Simulation summary

oxygen interstitial close to the amorphous HfO$_{2}$/amorphous InGaZn$_{4}$O$_{7}$ interface, distance to interface 1 = 0.5 Å, in a-InGaZn$_{4}$O$_{7}$, CN(O) = 2 at q = +2, CN(Hf) = 2 and CN(Zn) = 1 at q = -2 / HSE06 (remark: one site in one model; a metastable level; the glass itself may hold the carrier; the defect moves or rebonds away from this site; its depth differs with its charge; this method missed its lab check; includes rebonding) / energy of the vertical +1 → 0 charge transition level measured from the valence band edge of amorphous InGaZn$_{4}$O$_{7}$: 2.68 eV / lattice relaxation energy following the vertical +1 → 0 transition: 2.28 eV / mass-weighted atomic displacement on charge capture or emission, ΔQ (+1/0): 18.8 amu^½ Å